First-principles data

## gas-phase reaction Rh(iPr-amd)(cod) + H2 → RhH(cod) + HiPr-amd, cod: 1,5-cyclooctadiene, iPr-amd: N,N'-diisopropylacetamidinato
PBE0-D3(BJ) results
remark: not checked against measurements
molar enthalpy of reaction, Δ_rH_m, at 298 K: 129.6 kJ mol⁻¹
ΔS_rxn at 298 K and 1 bar: 92 J/(mol K)

## a Si vacancy near the interface of SiO2 on Si(001) (model 3), 2.0 Å into the Si from interface 2, at a site bonded to 4 Si
DFT-HSE06 results
remark: one site in one model; one charge is only metastable; the defect moves or rebonds away from this site; includes a wider rearrangement of the stack; not converged with the cell's size; this method missed its lab check; includes rebonding
vertical transition level relative to the Si valence band maximum, q = -1 → 0: 0.38 eV
relaxation energy after the vertical transition from charge -1 to 0: 1.14 eV
mass-weighted structural difference between the equilibrium geometries in charge states 0 and -1: 5.5 amu^½ Å

## polar orthorhombic (Pca21) Hf0.5Zr0.5O2 with La on 6.25% of the cation sites and compensating vacancies on 1.56% of the O sites, stress-free, one quasi-random Hf15Zr15La2O63 cell
r2SCAN+rVV10 results
ECN(La): 6.5
average bond length l_av of La: 2.393 Å
ECN(Hf): 6.7
average bond length l_av of Hf: 2.133 Å
ECN(Zr): 6.5
average bond length l_av of Zr: 2.141 Å

## reaction HCl* → Cl* + H* on Si/Ti-terminated C54-TiSi2(131) (axes a < b < c)
r2SCAN+rVV10//rev-vdW-DF2 results
remark: the same calculation in rev-vdW-DF2 missed its lab check; probably too high; no saddle, as the path falls straight to the products; a reactant or product has no intact minimum
energy of the highest point on the proposed path relative to the gas-phase reactant: -0.78 eV

## Ca:ZrO2 in the antipolar Pbca phase, 3.12 cation% Ca, with compensating V_O on 1.56% of O sites, epitaxially strained to the (001) plane of the polar phase at +2% biaxial strain, in its own lowest-energy orientation, single Zr31CaO63 SQS
DFT-r2SCAN results
remark: not checked against measurements
energy referenced to the polar Pca21 film: -16.9 meV per formula unit

## amorphous Si:H at 10 at.% H concentration (cell composition H12Si108), one HF molecule
transition-state theory on rev-vdW-DF2 on r2SCAN+rVV10 geometries results
remark: not checked against measurements; a learned potential made the glass; for the intact gas, which may also react with the glass; uncertain by an order of magnitude or more; a real film may be far more permeable; in some cells a lower path may be missing, or another electronic state may be lower, or one of the path's saddles is unconfirmed, so the barrier may be too low
log10 of the permeability coefficient in mol/(m·s·Pa) at infinite dilution and 25 °C, median over 5 simulation cells: -50.9
log10 of the permeability coefficient in mol/(m·s·Pa) at infinite dilution and 200 °C, median over 5 simulation cells: -37.5
log10 of the permeability coefficient in mol/(m·s·Pa) at infinite dilution and 400 °C, median over 5 simulation cells: -30.6

## a-InGaZnO4 (cooling rate 270 K/ps), O atom (bonded to 1 In, 1 Ga and 1 Zn at 1.83 to 2.18 Å), undefected host, quenched structure no. 3
HSE06 on r2SCAN geometries results
remark: such values missed their lab check; a learned potential made the glass
¹⁷O C_Q: -4.56 MHz

## amorphous hydrogenated silicon nitride (SiN:H) with 20 atomic percent hydrogen (simulation cell Si44N62H26), reaction Si-N + H2O → Si-OH + H-N of one molecule with one Si-N bond, one typical bond, r = 1.76 Å, θ(Si–N–Si) = 120°/122° to it, nearest neighbors of attacked Si: 4 N, of leaving N: 3 Si
r2SCAN on r2SCAN+rVV10 geometries results
remark: barely checked against measurements; the glass is a bond-switching model; probably about 0.2 eV too low, to judge by coupled cluster on molecules; the attacked bond doesn't fully break
barrier height ΔE‡ relative to the infinitely separated molecule and glass: 2.02 eV
reaction barrier measured from the molecule's most stable state beside the bond: 2.16 eV

## vertical heterostructure of MoSe2, WSe2 and MoSe2 monolayers stacked AbA BaB AbA from the bottom up, bottom-up stacking notation, uppercase anions, strained into a commensurate 1×1 cell
DFT (LDA) results
remark: not checked against measurements
E_VBM − E_vac (top side): -5.186 eV
energy of the conduction band bottom with the top-side vacuum level set to zero: -4.235 eV

## reaction [CrOF4(H2O)] + HF ⇌ [CrF5(OH)] + H2O in aqueous solution
PBE0-D3(BJ)/SMD//B3LYP-D4 with no outer waters results
remark: not checked against measurements, and ωB97M-V/SMD's mean absolute error on binding constants is 8.1 log units
common logarithm of the reaction equilibrium constant at 25 °C: -35.8

## oxygen vacancy with incorporated nitrogen near the interface of amorphous SiO2 on amorphous InGaZnO4, model 2, 1.7 Å deep in a-SiO2, measured from interface 1
DFT-r2SCAN results
remark: one site in one model; the same calculation in HSE06 missed its lab check
thermodynamic charge-state transition energy (+2/+1) measured from the valence band top of amorphous InGaZnO4: 0.15 eV
thermodynamic charge-state transition energy (+1/0) measured from the valence band top of amorphous InGaZnO4: 0.44 eV

## cleavage of the Si–C bond in Si(OH)3-C(SiH3)3 (model cluster for SiC or SiCO) by aqueous F⁻, explicit solvation by 3 further H2O, 1 mol dm⁻³ etchant, associative mechanism as an alternative to the lowest route found
LC-ωPBE-D3(BJ)/SMD//B3LYP-D4 results
remark: this method missed its lab check
Gibbs energy of activation at 25 °C taken as the largest increase from the reactants or any preceding minimum: 98.0 kJ mol⁻¹

## the reaction Mo(C6H6)2* + O* → Mo(cyclo[CCHCHCHCHCH])(C6H6)* + OH* on Mo(321)
rev-vdW-DF2 results
r(C···H) of the scissile bond in the transition structure: 1.49 Å
H···O distance in the TS geometry (bond making): 1.26 Å
abs(ν_imag) at the TS, rigid slab: 1549 cm^-1
net Bader charge on the adsorbate in the activated complex: -2.79 e
ZPE correction to E_a,fwd: -0.23 eV

## clean ruthenium (0001) surface, reaction Ru(cymene)(chd) → C16H21Ru* + H* (by C-H scission; Ru(cymene)(chd) = (1,3-cyclohexadiene)(p-cymene)ruthenium) at a full inhibitor layer of aniline (bound by aniline → C6H6N* + ½ H2; 1.9 per nm²), less one molecule per cell,, 1.57 nm² supercell, gas pressure 10 Pa
transition-state theory on rev-vdW-DF2//r2SCAN+rVV10 results
remark: not checked against measurements; a higher saddle may lie on the way; assumes that the H is carried off; crowded by its periodic images; with estimated vibrations
log10(net TOF / s⁻¹) at 150 °C, without competing reactions: 4.2
log10(net TOF / s⁻¹) at 250 °C, without competing reactions: 4.1
log10(net TOF / s⁻¹) at 350 °C, without competing reactions: 4.1

## an isolated pair of neutral Mg and Zr atoms, lowest electronic state found, spin-unrestricted
scalar-relativistic Hartree-Fock results
remark: unlike r2SCAN's
N↑ − N↓ at 1.6 Å separation: 4

## aqueous Si(NHSiH3)2(OH)-OSiH3 + H3PO4 reaction (Si–O cleavage, silicon oxynitride cluster model), 3 added explicit waters, c(etchant) = 1 mol/L, along the associative path
ωB97M-V/SMD//B3LYP-D4 results
remark: this method missed its lab check
electronic energy ΔE of the third reaction intermediate (adduct) measured from the separated reactants: -86.0 kJ mol⁻¹
electronic energy of the fourth transition state relative to the separated reactants (2 H transfers): -65.2 kJ/mol
E_rel of intermediate 4 (adduct, electronic energy, zero at isolated reactants): -86.5 kJ mol⁻¹
electronic energy of the fifth transition state relative to the separated reactants (Si-O breaks and H transfer): -37.2 kJ/mol
E_elec(PC) rel. to isolated reactants: -69.2 kJ mol⁻¹

## Al2O3 on Al0.25Ga0.75N(0001), O atom (bonded to 3 Al at 1.83 to 1.90 Å; 2.5 Å from the defect's centre; 1.3 Å into the amorphous Al2O3 from the interface at the N face (000-1) of Al0.25Ga0.75N) at an O vacancy (charge 0; 3.2 Å into the amorphous Al2O3 from the interface at the N face (000-1) of Al0.25Ga0.75N) in a stack
PBEsol ΔSCF on HSE06 geometries results
remark: atoms' shifts narrowly missed their lab check; one small model of the interface; the glass has partly ordered
core-level shift (CLS) of O 1s from its mean binding energy inside the pristine (defect-free) amorphous Al2O3: 0.23 eV
O 1s initial-state shift with respect to the average binding energy in the interior of the amorphous Al2O3 without the defect: 0.71 eV
ΔBE(O 1s), final-state component, w.r.t. avg. BE inside defect-free a-Al2O3: -0.48 eV

## amorphous In-Ga-Zn oxide (In:Ga:Zn = 1:3:2), H atom (neighbours Zn at 1.60 Å (which has 3 O), Ga at 1.95 Å (4 O); nearest O at 2.46 and 2.52 Å) at an O vacancy holding one H (charge 0; as H on metal; the missing O was bonded to 2 Ga and 1 Zn; nearest metals Ga at 1.9 Å, Zn at 1.9 Å, Ga at 2.5 Å, Ga at 3.2 Å and In at 3.4 Å)
HSE06 on r2SCAN geometries results
remark: a learned potential made the glass; this form is never the stable one in HSE06
s-projected atomic spin population (PAW sphere): 0.002 electrons

## bare Cu(100), ordered monolayer of the thiol C12H23F3S (R-SH → RS* + ½ H2, R = 12,12,12-trifluorododecyl), 3.94 molecules per nm², 1 per cell
rev-vdW-DF2 results
remark: not checked against measurements
work function of the surface without the monolayer: 4.82 eV

## initially bare Pd(111), after adsorbing 1.3 H per nm², 0.79 nm² cell
r2SCAN+rVV10 results
remark: its electronic state is in doubt; r2SCAN+rVV10's magnetism here may be an artefact
initial mean Bader charge of surface Pd later bonded to 1 added H: -0.04 e
mean net atomic charge (Bader) after modification, surface Pd with 1 added H neighbours: 0.01 e
avg. Pd-Pd back bond length, surface before modification, intact bonds, surface Pd with 1 added H: 2.754 Å
average length of the unbroken Pd–Pd back bonds after surface modification, for surface Pd atoms with 1 added H attached: 2.769 Å

## Ga dangling bond with two As and one O back-bond near the Al2O3/Ga-terminated GaAs(001) interface, 0.5 Å into the GaAs from interface 2, the lower cation-terminated (001) face of GaAs against Al2O3, total charge 0, reaction: Ga-H → bare Ga + H on a nearby anion
HISS results
remark: one path at one site in one model; not checked against measurements
activation energy of the forward reaction: 1.63 eV
reverse activation energy: 0.27 eV
reaction energy, ΔE: 1.37 eV

## one Zr atom on free-standing graphene with a six-atom hole (one ring) whose 6 rim atoms each carry one H
RPBE on r2SCAN+rVV10 geometries results
remark: the same calculation in r2SCAN+rVV10 missed its lab check
ΔE_TS for atom permeation, referenced to the gas-phase atom: -0.97 eV
ΔE_TS for passing through the sheet (ref. adatom on pristine sheet): 0.41 eV

## 2H-molybdenum ditelluride (space group P6_3/mmc), substitutional B impurity at the Te site
r2SCAN+rVV10 results
remark: this charge state isn't settled
closest boron–molybdenum distance, charge state +1: 2.08 Å
B off-site displacement, q = +1: 1.15 Å

## hydroxylated anatase TiO2(001) (4.7 terminal OH nm⁻²), reaction O-H* + Ti(OiPr)4 → O-Ti(OiPr)3* + iPrOH (first ligand exchange), surface supercell of 1.28 nm²
rev-vdW-DF2//r2SCAN+rVV10 results
remark: not checked against measurements
E_ads before reaction (negative = bound): -1.41 eV
energy of reaction between isolated reactants and isolated products: -0.50 eV
E(separated products, best site found) − E(separated reactants): -1.05 eV
reaction energy excluding product desorption (separated reactants to adsorbed products): -1.25 eV
energy cost of desorbing the gaseous product from the surface: 0.75 eV

## free-standing (011) slab of polar orthorhombic (Pca21) ZrO2 with 6 cation layers, c-axis polarization, 1×2 surface periodicity, positive face gaining and negative face losing 1 O²⁻ per 76 Å²
r2SCAN+rVV10 results
remark: not checked against measurements; the k-mesh can miss a band edge
electron affinity χ of the positively poled surface, referenced to the bulk conduction band minimum: 2.00 eV
EA (bulk band edge, negative polar face): 1.69 eV

## HfZrO4 (space group Pc), W on Hf's site next to interstitial H, an ordered alloy, in its lowest form at each charge
DFT-HSE06 results
remark: not checked against measurements
(1+/0) donor level above the valence band: 3.81 eV
pressure coefficient of ε(+1/0) − E_V: -8 meV/GPa
d[E_C − ε(+1/0)]/dP: 19 meV/GPa

## monoclinic hafnia, substitutional Ti impurity at the Hf site, defect charge q = 0, n_def = 1 × 10^20 cm^-3, orientation-averaged
r2SCAN + T-matrix and Boltzmann transport results
remark: this method missed its lab check; the host's anharmonic force constants fit less well than usual
LTC at 300 K with the defect modelled solely by its mass difference ΔM: 12.3 W/(m K)
LTC at 300 K with the defect modelled solely by changes in interatomic force constants: 11.9 W/(m K)

## amorphous 5:1:6 indium-gallium-zinc oxide, O atom (bonded to 4 In and 1 Ga; to 3 In and 1 Ga without the defect; 3.37 Å from the defect) at interstitial H (charge -1; as H on metal; nearest metals Zn at 1.6 Å, In at 2.0 Å, Zn at 3.0 Å, Ga at 3.1 Å and Zn at 3.2 Å)
DFT-r2SCAN results
remark: not checked against measurements; a learned potential made the glass; usually not the lowest form at this charge; without the cell's charged background, about 0.2 eV higher per unit of positive charge; with the core hole its sign may differ
initial-state ΔBE(O 1s) vs. the O mean in the defect-free film: -0.40 eV
initial-state oxygen 1s core-electron binding energy minus that of the same atom without the defect: -0.48 eV

## the intrinsic stacking fault on (111) in a random fcc Cu0.833Al0.167 alloy, without segregation
DFT-r2SCAN results
remark: this method missed its lab check
stacking fault energy: -14.6 mJ/m²

## gas-phase dissociative electron attachment e⁻ + InMe2(NC4H8) → InMe(NC4H8) + CH3⁻, ligand: pyrrolidino
B2GP-PLYP-D3(BJ)//ωB97X-D3(BJ) results
remark: not checked against measurements
0 K thermochemical limit for the reaction: 2.71 eV

## diamond cubic silicon, substitutional Cu dopant, charge 0, spin 1/2, about Cs symmetry, nucleus: Cu with 4 Si at 2.28 to 2.37 Å, part of the defect, 2.37 Å from the atom with the most spin
r2SCAN on HSE06 geometries results
remark: not checked against measurements; not the lowest state that a search found; not HSE06's ground state; may be spin-contaminated; sensitive to the k-mesh; rough, as it's sensitive to the k-mesh
nuclear quadrupole coupling constant e²qQ/h of ⁶³Cu: 44.8 MHz

## Al2O3-on-germanium system with (001) substrate orientation, O atom (bonded to 3 Al at 1.77 to 1.88 Å; 6.0 Å into the amorphous Al2O3 from the interface) in a stack
r2SCAN ΔSCF on HSE06 geometries results
remark: atoms' shifts narrowly missed their lab check; one small model of the interface
O 1s chemical shift from the average binding energy in the bulk-like region of the amorphous Al2O3: 0.44 eV